Task: estimate the r2SCAN+rVV10 result for CsCeS2Cl (P2_1/m).
Answer: electron density of states mass 31 m_e, effective density of conduction states at 300 K 4.4e+21 per cm³, distance to the next conduction band 0.00 eV, hole mass 3.6 m_e, hole density of states mass 5.0 m_e and effective density of valence states at 300 K 2.8e+20 per cm³

Q: What does r²SCAN give for Sc3Ni8Ga4 (Fm-3m)?
A: The nearest neighbours (Ni–Ga) is 2.39 Å, the nearest neighbours (Sc–Ni) is 2.67 Å and the nearest neighbours (Sc–Ga) is 2.68 Å.

Q: What does r2SCAN+rVV10 shifted to the HSE06 gap give for RaClF (P4/nmm)?
A: The refractive index at 589 nm (across c) is 1.72 and the refractive index at 589 nm (along c) is 1.71.

Q: What does r²SCAN give for K3FeNp2O9 (P-3m1)?
A: The electron density of states mass is 15 m_e, the effective density of conduction states at 300 K is 1.5e+21 per cm³, the distance to the next conduction band of its spin is 0.00 eV, the hole mass is 25 m_e, the hole density of states mass is 20 m_e and the effective density of valence states at 300 K is 2.3e+21 per cm³.

Q: What does r²SCAN give for Ni3Pt2Al4 (C2/m) (remark: metallic, and in good metals electrons carry most of the heat)?
A: The bulk over shear modulus is 2.83, the longitudinal sound speed is 5.35 km/s, the transverse sound speed is 2.62 km/s, the mean sound speed is 2.95 km/s, the Debye temperature is 375 K and the minimum lattice thermal conductivity is 1.1 W/(m K).

Q: What does r²SCAN give for Hf2MoAl (Fm-3m)?
A: The mean Bader basin volume (Hf) is 15.7 Å³, the mean Bader basin volume (Mo) is 24.2 Å³ and the mean Bader basin volume (Al) is 18.5 Å³.

Task: estimate the HSE06 result for CeEuF6 (Fm-3m).
Answer: calculated least direct gap 0.11 eV

Task: estimate the r²SCAN result for Ti3Pd12Zn (P4/mmm).
Answer: interband ε2 (0.5 eV) 34, interband ε2 (0.75 eV) 16, interband ε2 (1 eV) 25, interband ε2 (1.25 eV) 38, interband ε2 (1.5 eV) 50 and interband ε2 (2 eV) 43

Task: estimate the r²SCAN result for EuZn2Sn2 (P4/nmm).
Answer: states at the Fermi level per eV per atom of its element (Eu 5d) 0.14, states at the Fermi level per eV per atom of its element (Eu 4f) 0.15, states at the Fermi level per eV per atom of its element (Zn 3d) 0.006, states at the Fermi level per eV per atom of its element (Sn 5s) 0.032 and states at the Fermi level per eV per atom of its element (Sn 5p) 0.23

Q: What does r2SCAN+U give for SrNi2TeO6 (R3)?
A: The mean Bader charge (Sr) is 1.62 e, the mean Bader charge (Ni) is 1.36 e, the mean Bader charge (Te) is 3.36 e and the mean Bader charge (O) is -1.28 e.

Task: estimate the r²SCAN result for Ta2Mn3Ge (P6_3/mmc).
Answer: magnetic moment 0.00 μB per atom

Task: estimate the r2SCAN+rVV10 shifted to the HSE06 gap result for C10H17N3O4 (P2_1).
Answer: refractive index at long wavelengths 1.62, electronic permittivity 2.63, refractive index at 589 nm 1.64, birefringence at long wavelengths 0.091, birefringence at 589 nm 0.099 and Abbe number 55

Q: What does r²SCAN give for Sc2Rh5Sn (Pbam)?
A: The interband ε2 (0.5 eV) is 90, the interband ε2 (0.75 eV) is 50, the interband ε2 (1 eV) is 34, the interband ε2 (1.25 eV) is 20, the interband ε2 (1.5 eV) is 18 and the interband ε2 (2 eV) is 26.

Task: estimate the r²SCAN result for Sc2Ni3Si2 (Pbam).
Answer: unscreened plasma energy of free electrons 2.34 eV, least unscreened plasma energy over polarisations 1.71 eV, lowest plasmon 17.49 eV, sunlight absorbed by an opaque piece 46 %, daylight through a 10 nm film 23 % and width of hyperbolic range 0.04 eV

Task: estimate the r²SCAN result for VPd3Au2 (Cmmm).
Answer: shear modulus 54.3 GPa, Young's modulus 147 GPa, Poisson ratio 0.35, density 13.6 g/cm³, hydrostatic bulk modulus 168 GPa and universal anisotropy index 0.66

Task: estimate the r²SCAN result for Na3ZrV2S6 (C2/m).
Answer: electron effective mass 25.00 electron masses

Q: What does r2SCAN + spin-orbit coupling give for Na2UGeO6 (P42/m)?
A: The r2SCAN gap with the coupling is 2.44 eV.

Q: What does r2SCAN+U give for spinel CoFe2O4 (Fd-3m)?
A: The calculated least direct gap is 1.78 eV.

Q: What does r²SCAN give for K2TaF7 (P2_1/c)?
A: The mean Bader basin volume (K) is 18.8 Å³, the mean Bader basin volume (Ta) is 8.6 Å³ and the mean Bader basin volume (F) is 15.3 Å³.

Task: estimate the HSE06 result for SrCdBiH (P4/nmm).
Answer: calculated band gap 0.93 eV

Task: estimate the r²SCAN result for Mo2GaB (P6_3/mmc).
Answer: absorption of a small sphere in water (400 to 700 nm) 9.4 μm²/μm³ and absorption of a small sphere in water (700 to 1350 nm) 4.2 μm²/μm³

Q: What does r²SCAN give for Sc2Ag (I4/mmm)?
A: The volume is 21.6 Å³ per atom.

Q: What does r2SCAN+rVV10 give for C4H10Cl2S2Zn (P21/c)?
A: The electron mass (along b) is 2.8 m_e, the electron mass (at 8° from c) is 3.3 m_e and the electron mass (at 8° from the normal to the bc plane) is 4.9 m_e.

Q: What does r²SCAN give for LaMg9Zn3 (C2/m)?
A: The electrons per atom (filled shells, La 5d) is 3.4, the band centre from the Fermi level (filled shells, La 5d) is -1.36 eV, the electrons per atom (filled shells, La 4f) is 0.1, the band centre from the Fermi level (filled shells, La 4f) is -0.97 eV, the electrons per atom (filled shells, Zn 3d) is 10 and the band centre from the Fermi level (filled shells, Zn 3d) is -7.46 eV.